Q: What does rVV10 give for a Br$_{\mathrm{i}}^{0}$ center in Al$_2$Te$_2$ClBr [Cm] (36-atom host supercell)?
A: The computed largest eigenvalue gap in the neighborhood of the Fermi level is 1.650 eV and the computed highest occupied to lowest unoccupied eigenvalue gap is 0.000 eV.

Q: What does RS-DDH give for SrBi$_2$O$_6$ [P$\bar{3}$1m]?
A: The computed largest eigenvalue gap in the neighborhood of the Fermi level is 3.473 eV and the computed highest occupied to lowest unoccupied eigenvalue gap is 3.473 eV.
Experiment gives it an optical gap of 1.93 eV (diffuse reflectance).